Q: What does TM give for ZrAuGe₂ (zirconium gold germanide) (space group P4/mmm)?
A: The formation energy is -0.49 eV atom⁻¹.

Task: estimate the DFT-HSE06 result for the Ir-Co compound Ir₅Co₃ (space group P4/mmm).
Answer: formation energy -0.05 eV atom⁻¹

Task: estimate the DFT-HSE06 result for Hf₃Ta₂NbC₆ (hafnium tantalum niobium carbide) (space group P3̄m1) (remark: doubtful: it includes the strain energy of another functional's geometry).
Answer: formation energy -0.93 eV atom⁻¹

Task: estimate the DFT-r2SCAN result for ordered Zr₂In₀.₅Ga₀.₅ (space group I422).
Answer: formation energy -0.38 eV atom⁻¹

Q: What does DFT-r2SCAN give for MgZn2Cd3Se3Te3 (space group Cm)?
A: The formation energy is -0.72 eV atom⁻¹.

Task: estimate the DFT-PBEsol result for K₂SrSnTe₄ (potassium strontium tin telluride) (space group I4̄2m).
Answer: formation energy -0.91 eV atom⁻¹

Task: estimate the DFT-PBEsol result for CCaMnO₆Si (space group R3).
Answer: formation energy -2.09 eV atom⁻¹

Q: What does r2SCAN+SOC give for SbTeZn₂ (space group P6̄m2)?
A: The formation energy is 0.00 eV atom⁻¹.

Q: What does DFT (LDA) give for In4P3Sb (space group Pmm2)?
A: The formation energy is -0.15 eV atom⁻¹.

Q: What does DFT-r2SCAN give for Zr2ZnSi2 (space group C2/c)?
A: The formation energy is -0.78 eV atom⁻¹.

Task: estimate the DFT-HSE06 result for ordered In₀.₇₅Al₀.₂₅P₀.₇₅As₀.₂₅ (space group R3m).
Answer: formation energy -0.41 eV atom⁻¹

Task: estimate the MS0 result for the Sc-Zr-Al compound ScZr₃Al₂ (space group P4̄m2).
Answer: formation energy -0.22 eV atom⁻¹

Q: What does DFT-r2SCAN give for NbSi₂ (niobium silicide) (space group Cmcm)?
A: The formation energy is -0.40 eV atom⁻¹.
Experiment gives NbSi2 (hexagonal, P6222) a formation enthalpy of -138.1 kJ/mol (298 K).

Q: What does DFT-PBEsol give for Ti₂Sn₂PtS₁₀ (titanium tin platinum sulfide) (space group P3̄m1) (remark: doubtful: it includes the strain energy of another functional's geometry)?
A: The formation energy is -0.78 eV atom⁻¹.

Q: What does DFT-r2SCAN give for HgPbSe₂ (mercury lead selenide) (space group Pmc2₁)?
A: The formation energy is -0.36 eV atom⁻¹.

Task: estimate the rev-vdW-DF2 result for RuSn₄P₄ (ruthenium tin phosphide) (space group P1) (remark: doubtful: it includes the strain energy of another functional's geometry).
Answer: formation energy -0.15 eV atom⁻¹

Q: What does LAK give for the Nb-Mo-Co compound NbMoCo₂ (space group Cmmm)?
A: The formation energy is 0.29 eV atom⁻¹.

Q: What does DFT-r2SCAN give for Na2SnTeO6 (space group R-3)?
A: The formation energy is -1.63 eV atom⁻¹.

Q: What does DFT-PBEsol give for V10CoNi (space group C2/m)?
A: The formation energy is -0.09 eV atom⁻¹.

Q: What does GAM give for the Hf-Ta-Nb-Al compound HfTaNbAl₉ (space group Fmm2)?
A: The formation energy is -0.37 eV atom⁻¹.

Q: What does PBEsol+SOC give for ScPt2In (space group P4/mmm)?
A: The formation energy is -0.85 eV atom⁻¹.

Task: estimate the DFT-PBEsol result for the Pd-Ga-In compound PdGaIn₄ (space group P4/mmm).
Answer: formation energy -0.20 eV atom⁻¹

Q: What does DFT-HSE06 give for F₂IRb (space group P6₃/mmc)?
A: The formation energy is -1.94 eV atom⁻¹.

Task: estimate the SevenNet-0 (machine-learned potential) result for the Mo-Mn-Fe-Al compound MoMnFeAl (space group P4mm).
Answer: formation energy -0.24 eV atom⁻¹